Calculated properties

1. CsNaTlPO4 (space group I-4): MACE-MPA-0 (machine-learned potential) heat of formation -2.03 eV per atom
2. Ga5Al3PSb7 (space group Pmm2): PBEsol (remark: doubtful: the gap is so narrow that the bands may be inverted) directionally averaged hole effective mass (harmonic mean) 0.080 m_e
3. Co7Ni5 (space group Pmm2): rev-vdW-DF2 electronic density of states near the Fermi level (within about 0.4 eV) 1.181 states/eV per atom, spin polarisation of the electronic states near the Fermi level -60.44 %, largest on-site spin moment 1.627 μB
4. MnRh3Ga2 (space group P-3m1), ↑↑ spin arrangement: OFR2 net magnetization 0.74 μB per atom
5. CoAg2CuIn2 (space group P3m1): optB86b-vdW (remark: doubtful: it includes the strain energy of another functional's geometry) heat of formation 0.16 eV per atom
6. Sr3Al2Sn4 (space group C2/m): PET-OMat-S (machine-learned potential) heat of formation -0.46 eV per atom
7. Tl2NiCl5 (space group I4mm): PBEsol heat of formation -0.79 eV per atom
8. ordered SnSe1.25S0.75 (space group Pm): rev-vdW-DF2 (remark: doubtful) conduction-band effective mass 0.50 m_e
9. C8H8N18O8 (space group P-1): rVV10 (remark: doubtful) conduction-band effective mass 7.19 m_e
10. PbIn2Se2Te2 (space group I-4m2): MACE-MPA-0 (machine-learned potential) heat of formation -0.29 eV per atom
11. La6Co2Pt (space group P-31m), in the La6Co2Ni lattice: HISS calculated E_g 0.00 eV
12. Co2NiGa (space group P4/mmm): PBEsol+SOC net magnetization 0.75 μB per atom
13. Pt4Cu3AgPb8 (space group P-3m1): MACE-MPA-0 (machine-learned potential) heat of formation -0.08 eV per atom
14. AuAg (space group P2_1/m): HSE06 electronic density of states near the Fermi level (within about 0.2 eV) 0.219 states/eV per atom
15. FeCoAl2 (space group I4/mmm): HISS electronic density of states near the Fermi level (within about 0.4 eV) 0.255 states/eV per atom
16. ordered Mg0.5Zn0.5O (space group I-42d), (001) in-plane biaxial strain of +0.75%: PBEsol ε(0) 7.4